Computed values

Compound  Space group  Functional  Mean distance from the Zn site to its 4 nearest neighbours [Å]
Zn2Y2Cu2As3P  Cm  r²SCAN  2.476
MgZn3SeSTe2  Pm  r²SCAN  2.539
Au2ZnSnSeTe3  Cm  GGA-PBEsol  2.612
Ag2ZnSnS3Se  Cm  r²SCAN  2.384